AgHf<sub>4</sub>S<sub>8</sub> (No. 166) by r2SCAN => C<sub>abs</sub>/V of a small sphere in water (400–700 nm) 5.2 μm²/μm³, C<sub>abs</sub>/V of a small sphere in water (700–1350 nm) 1.8 μm²/μm³
Ca<sub>2</sub>In<sub>9</sub>Ga (No. 123) by r2SCAN => C<sub>abs</sub>/V of a small sphere in water (400–700 nm) 7.3 μm²/μm³, C<sub>abs</sub>/V of a small sphere in water (700–1350 nm) 1.3 μm²/μm³
Y<sub>5</sub>ZrN<sub>6</sub> (No. 12) by r2SCAN => C<sub>abs</sub>/V of a small sphere in water (400–700 nm) 5.2 μm²/μm³, C<sub>abs</sub>/V of a small sphere in water (700–1350 nm) 25 μm²/μm³
Ca<sub>2</sub>AgZnN (No. 11) by r2SCAN => C<sub>abs</sub>/V of a small sphere in water (400–700 nm) 31 μm²/μm³, C<sub>abs</sub>/V of a small sphere in water (700–1350 nm) 6.8 μm²/μm³
NbPt6Al (P4/mmm) by r2SCAN => C<sub>abs</sub>/V of a small sphere in water (400–700 nm) 7.4 μm²/μm³, C<sub>abs</sub>/V of a small sphere in water (700–1350 nm) 2.5 μm²/μm³
Nb12PdIn3 (Pmmm) by r2SCAN => C<sub>abs</sub>/V of a small sphere in water (400–700 nm) 12 μm²/μm³, C<sub>abs</sub>/V of a small sphere in water (700–1350 nm) 3.7 μm²/μm³
Y<sub>8</sub>AuSe<sub>4</sub>S<sub>3</sub> (No. 166) by r2SCAN => C<sub>abs</sub>/V of a small sphere in water (400–700 nm) 36 μm²/μm³, C<sub>abs</sub>/V of a small sphere in water (700–1350 nm) 9.6 μm²/μm³
Zr<sub>2</sub>Pt<sub>2</sub>Ge (No. 127) by r2SCAN => C<sub>abs</sub>/V of a small sphere in water (400–700 nm) 12 μm²/μm³, C<sub>abs</sub>/V of a small sphere in water (700–1350 nm) 3.6 μm²/μm³
MnRh<sub>2</sub>Al<sub>3</sub> (No. 123) by r2SCAN => C<sub>abs</sub>/V of a small sphere in water (400–700 nm) 18 μm²/μm³, C<sub>abs</sub>/V of a small sphere in water (700–1350 nm) 6.4 μm²/μm³
Ag<sub>2</sub>Bi (No. 227) by r2SCAN => C<sub>abs</sub>/V of a small sphere in water (400–700 nm) 13 μm²/μm³, C<sub>abs</sub>/V of a small sphere in water (700–1350 nm) 4.6 μm²/μm³
Ca<sub>3</sub>LaSe<sub>4</sub> (No. 65) by r2SCAN+rVV10 => C<sub>abs</sub>/V of a small sphere in water (400–700 nm) 2.5 μm²/μm³, C<sub>abs</sub>/V of a small sphere in water (700–1350 nm) 20 μm²/μm³
Y<sub>2</sub>Ru<sub>5</sub>InSi<sub>2</sub> (No. 127) by r2SCAN => C<sub>abs</sub>/V of a small sphere in water (400–700 nm) 11 μm²/μm³, C<sub>abs</sub>/V of a small sphere in water (700–1350 nm) 6.9 μm²/μm³
Ca<sub>4</sub>Pt<sub>2</sub>Ag (No. 166) by r2SCAN => C<sub>abs</sub>/V of a small sphere in water (400–700 nm) 31 μm²/μm³, C<sub>abs</sub>/V of a small sphere in water (700–1350 nm) 7.1 μm²/μm³
Zr<sub>2</sub>Ir<sub>3</sub>In<sub>2</sub> (No. 166) by r2SCAN => C<sub>abs</sub>/V of a small sphere in water (400–700 nm) 12 μm²/μm³, C<sub>abs</sub>/V of a small sphere in water (700–1350 nm) 5.3 μm²/μm³
CuAgZn (No. 12) by r2SCAN => C<sub>abs</sub>/V of a small sphere in water (400–700 nm) 27 μm²/μm³, C<sub>abs</sub>/V of a small sphere in water (700–1350 nm) 0.58 μm²/μm³
Sr2Rh3PdBi4 (P-4m2) by r2SCAN+rVV10 => C<sub>abs</sub>/V of a small sphere in water (400–700 nm) 27 μm²/μm³, C<sub>abs</sub>/V of a small sphere in water (700–1350 nm) 7.7 μm²/μm³
NiCuZn<sub>2</sub> (No. 123) by r2SCAN => C<sub>abs</sub>/V of a small sphere in water (400–700 nm) 22 μm²/μm³, C<sub>abs</sub>/V of a small sphere in water (700–1350 nm) 3.7 μm²/μm³
Ag<sub>2</sub>Au<sub>2</sub>In (No. 15) by r2SCAN => C<sub>abs</sub>/V of a small sphere in water (400–700 nm) 24 μm²/μm³, C<sub>abs</sub>/V of a small sphere in water (700–1350 nm) 1.7 μm²/μm³
SrIrPtAl5 (Imm2) by r2SCAN => C<sub>abs</sub>/V of a small sphere in water (400–700 nm) 22 μm²/μm³, C<sub>abs</sub>/V of a small sphere in water (700–1350 nm) 5.1 μm²/μm³
Ag<sub>4</sub>Zn<sub>5</sub>Sn (No. 71) by r2SCAN => C<sub>abs</sub>/V of a small sphere in water (400–700 nm) 17 μm²/μm³, C<sub>abs</sub>/V of a small sphere in water (700–1350 nm) 2.3 μm²/μm³
ScZrRuAg (No. 99) by r2SCAN => C<sub>abs</sub>/V of a small sphere in water (400–700 nm) 15 μm²/μm³, C<sub>abs</sub>/V of a small sphere in water (700–1350 nm) 6.1 μm²/μm³
Zr<sub>2</sub>NbIn (No. 123) by r2SCAN => C<sub>abs</sub>/V of a small sphere in water (400–700 nm) 11 μm²/μm³, C<sub>abs</sub>/V of a small sphere in water (700–1350 nm) 6.1 μm²/μm³
Ti<sub>5</sub>Ni<sub>3</sub> (No. 140) by r2SCAN => C<sub>abs</sub>/V of a small sphere in water (400–700 nm) 13 μm²/μm³, C<sub>abs</sub>/V of a small sphere in water (700–1350 nm) 4.8 μm²/μm³
BaPd<sub>2</sub>Ge (No. 63) by r2SCAN => C<sub>abs</sub>/V of a small sphere in water (400–700 nm) 21 μm²/μm³, C<sub>abs</sub>/V of a small sphere in water (700–1350 nm) 6.1 μm²/μm³